Within HLE16, Na2LiBiO4 (Fmmm) is found to have a median optical transition energy of 4.908 eV.

Cr2Co2NiPt3 (Fmmm) was studied in DFT-PBEsol (remark: doubtful), where its density of states N(E) averaged over approximately E_F ± 0.4 eV equals 1.130 states/eV per atom, its spin polarization ratio near the Fermi energy equals 75.80 %, its shear modulus (VRH average) equals 141.1 GPa, its isotropic Young's modulus in the Voigt–Reuss–Hill (VRH) scheme equals 351.9 GPa, its highest Gamma-point phonon wavenumber of the calculated cell equals 274.8 cm^-1 and its highest spin magnetic moment among all atomic sites equals 2.472 Bohr magnetons.

The (11-20) surface of TiMoC (R3m) (4.5 Å film) was studied in DFT-r2SCAN, where its density of states N(E) averaged over approximately E_F ± 0.2 eV equals 0.965 states/eV per atom.

Within r²SCAN+rVV10, Rh substituting for Pt (3-fold site) in Pt2S3 (R-3m) (1 in 12) is found to have a cell length a of 3.567 Å, a c of 49.00 Å, a mean dopant–neighbour distance over the 3 closest atoms of 2.230 Å and a relative change in volume per atom of 0.070 %.

AgAu3Ga3 (Fmm2) was studied in DFT-r2SCAN, where its avg. distance from Au to its 12 NNs equals 2.910 Å.

Within DFT-PBEsol, the point defect S(N) (4-fold site) in Ba5TaN4F2 (Cm) (on 1 of 12 sublattice sites) (remark: doubtful: it relaxed to a cell whose proportions differ from the given one's by over 8%) is found to have a ΔE_sub of -0.4 eV.

Within vdW-DF-C09, the (100) surface of Sr2Zn3As2O2 (I4/mmm) (4.1 Å film) (remark: doubtful: it includes the strain energy of another functional's geometry) is found to have an E_surf of 1.2 J m-2.

Within DFT-PBEsol, HgSb2Se2Cl2 (C2/m) is found to have an avg. distance from Se to its 3 NNs of 2.733 Å.

Within DFT-HSE06, a neutral Cs vacancy in Cs2BiF6 (P-3m1) (27-atom cell) (remark: doubtful: the average over energy may be far from the value at the Fermi level itself, and can even change the other way) is found to have a density of states N(E) averaged over approximately E_F ± 0.4 eV of 0.308 states/eV per atom.

Within DFT-r2SCAN, Mg2CuGaS4 (I-42m) is found to have a cell length a of 5.493 Å and a c of 10.92 Å.

A (11-20)-oriented surface of CsRbZn2P2 (P-3m1) (4.1 Å thin film) was studied in DFT-r2SCAN, where its calculated VBM–CBM gap equals 1.7 eV.

Within DFT-r2SCAN, C15 TaCr2 is found to have a density of states N(E) averaged over approximately E_F ± 0.4 eV of 0.942 states/eV per atom.